First-principles data

crystal  system  method  remark  log10 k_fwd (k_fwd in s⁻¹, adsorbed reactant) at 250 °C
clean W(110)  reaction AlMe2(OiPr) → AlC4H10O* + CH3* (AlMe2(OiPr) = isopropoxodimethylaluminium) at a full inhibitor layer of acetic acid (bound by AcOH → C2H3O2* + ½ H2; 7.4 per nm²), at a gas pressure of 10 Pa, in a 1.48 nm² simulation cell  transition-state theory on optB88-vdW//r2SCAN+rVV10  not checked against measurements; from a constrained structure, not a true saddle; with estimated vibrations  -63.1
a-HfO2 with an OH site density of 6.7 sites/nm²  reaction O-H* + HfCp(NMe2)3 → O-Hf(C5H5)(NMe2)2* + HNMe2 (HfCp(NMe2)3 = (cyclopentadienyl)tris(dimethylamido)hafnium) at a full inhibitor layer of trimethoxy(propyl)silane (bound by Si(nPr)(OMe)3 + H* → SiC5H13O2* + CH4O; 2.5 per nm²), at a gas pressure of 10 Pa, in a 1.19 nm² simulation cell  transition-state theory on rev-vdW-DF2//r2SCAN+rVV10  not checked against measurements; from a constrained structure, not a true saddle; one patch of a glass that a learned potential made; with estimated vibrations  -32.9
methylated a-SiO2 (SiOCH model) with 2.8 Si-CH3 and 1.4 OH per nm²  reaction O-[C5H10F3Si]* + Ru(EtCp)2 → O-Ru(EtCp)* + [C5H10F3Si]EtCp (Ru(EtCp)2 = bis(ethylcyclopentadienyl)ruthenium) at a full inhibitor layer of (dimethylamino)dimethyl(3,3,3-trifluoropropyl)silane (bound by SiMe2(C2H4CF3)(NMe2) + H* → SiC5H10F3* + C2H7N; 0.7 per nm²), at a gas pressure of 10 Pa, in a 1.45 nm² simulation cell  transition-state theory on optB88-vdW//r2SCAN+rVV10  not checked against measurements; a higher saddle may lie on the way; from a constrained structure, not a true saddle; one patch of a glass that a learned potential made; the slab may have a lower form; with estimated vibrations  -20.0
a-Al2O3 with an OH site density of 7.2 sites/nm²  reaction O-H* + Ru(tmm)(CO)3 → O-Ru(CO)3(tmm·H)* (Ru(tmm)(CO)3 = tricarbonyl(trimethylenemethane)ruthenium) at a full inhibitor layer of butylphosphonic acid (bound by BuPO3H2 + OH* → PC4H10O3* + H2O; 5.4 per nm²), less one molecule per cell,, at a gas pressure of 10 Pa, in a 1.11 nm² simulation cell  transition-state theory on ωB97M-V//r2SCAN+rVV10  not checked against measurements; from a constrained structure, not a true saddle; one patch of a glass that a learned potential made; the reference layer relaxed to a lower form; the slab has a lower form; with estimated vibrations  -57.8
β-Si3N4(0001) surface with OH and NH densities of 6.0 and 6.0 nm⁻², respectively  reaction O-[C3H9Si]* + Hf(NMe2)4 → O-Hf(NMe2)3* + [C3H9Si]NMe2 (Hf(NMe2)4 = tetrakis(dimethylamido)hafnium) at a full inhibitor layer of (dimethylamino)trimethylsilane (bound by SiMe3(NMe2) + H* → SiC3H9* + C2H7N; 2.0 per nm²), less one molecule per cell,, at a gas pressure of 10 Pa, in a 1.50 nm² simulation cell  transition-state theory on optB88-vdW//r2SCAN+rVV10  not checked against measurements; an unconfirmed saddle; the slab has a lower form; with estimated vibrations  -12.5
hydroxylated monoclinic ZrO2(-111), with 4.5 bridging OH per nm², carrying the product of O-H* + Ru(EtCp)2 → O-Ru(EtCp)* + EtCpH  reaction Ru(EtCp)* + H2 → RuH(EtCp)* + H* (with that H on an atom that held the fragment), at a gas pressure of 10 Pa, in a 1.33 nm² simulation cell  transition-state theory on ωB97M-V//r2SCAN+rVV10  not checked against measurements; the precursor's own reaction is doubtful  7.3
clean Ru(0001)  reaction SiMe2(nBu)(NMe2) → SiMe2(nBu)* + NMe2* (SiMe2(nBu)(NMe2) = butyl(dimethylamino)dimethylsilane), at a gas pressure of 10 Pa, in a 1.01 nm² simulation cell  transition-state theory on optB88-vdW//r2SCAN+rVV10  r2SCAN+rVV10 missed its lab check on sticking probabilities; a lower path may exist; crowded by its periodic images; with estimated vibrations  1.4
clean Cu(111)  reaction HfCpCl3 → HfCl3* + C5H5* (HfCpCl3 = trichloro(cyclopentadienyl)hafnium), at a gas pressure of 10 Pa, in a 0.88 nm² simulation cell  transition-state theory on rev-vdW-DF2//r2SCAN+rVV10  this method missed its lab check on sticking probabilities; with estimated vibrations  3.3
clean Mo(110)  reaction [C2H3O]* + Hf(NMe2)4 → NMe2* + [C2H3O]Hf(NMe2)3* (Hf(NMe2)4 = tetrakis(dimethylamido)hafnium) at a full inhibitor layer of acetic acid (bound by AcOH → C2H3O* + O* + ½ H2; 3.9 per nm²), at a gas pressure of 10 Pa, in a 1.54 nm² simulation cell  transition-state theory on rev-vdW-DF2//r2SCAN+rVV10  not checked against measurements; with estimated vibrations  -0.3
a-Ta2O5 with an OH site density of 4.7 sites/nm²  reaction O-H* + HfCl4 → O-HfCl3* + HCl at a full inhibitor layer of (dimethylamino)trimethylsilane (bound by SiMe3(NMe2) + H* → SiC3H9* + C2H7N; 3.9 per nm²), at a gas pressure of 10 Pa, in a 1.27 nm² simulation cell  transition-state theory on ωB97M-V//r2SCAN+rVV10  not checked against measurements; a higher saddle may lie on the way; an unconfirmed saddle; one patch of a glass that a learned potential made; the slab has a lower form; with estimated vibrations  -12.0
W native oxide, modeled as a-WO3 with 4.1 OH/nm²  reaction O-H* + Ru(EtCp)(NC4H4) → O-Ru(NC4H4)* + EtCpH (Ru(EtCp)(NC4H4) = (ethylcyclopentadienyl)(pyrrolyl)ruthenium), at a gas pressure of 10 Pa, in a 1.46 nm² simulation cell  transition-state theory on optB88-vdW//r2SCAN+rVV10  r2SCAN+rVV10 missed its lab check on sticking probabilities; a lower path may exist; one patch of a glass that a learned potential made; with estimated vibrations  -0.7
H-terminated Si(100)-(2×1), one H per surface dimer atom  reaction SiCl4 → SiCl3* + Cl* (opening one of the surface's Si-Si bonds), at a gas pressure of 10 Pa, in a 1.18 nm² simulation cell  transition-state theory on HSE06-D3(BJ)//r2SCAN+rVV10  r2SCAN+rVV10 missed its lab check on sticking probabilities; other bonds change too; with estimated vibrations  -7.9
clean (100) surface of TiN  reaction imidazole → C3H3N2* + H* (by C-H scission, with the H going to the surface's N), at a gas pressure of 10 Pa, in a 1.16 nm² simulation cell  transition-state theory on rev-vdW-DF2//r2SCAN+rVV10  this method missed its lab check on sticking probabilities; its electronic state is in doubt; with estimated vibrations  3.1
AlN(0001) with 75% of the surface Al atoms bearing NH2 and 25% bearing NH3  reaction N-H* + HfCp(NMe2)3 → N-Hf(NMe2)3* + CpH (HfCp(NMe2)3 = (cyclopentadienyl)tris(dimethylamido)hafnium), at a gas pressure of 10 Pa, in a 1.00 nm² simulation cell  transition-state theory on HSE06-D3(BJ)//r2SCAN+rVV10  r2SCAN+rVV10 missed its lab check on sticking probabilities; a lower path may exist; the polar slab has an unscreened field; with estimated vibrations  -20.6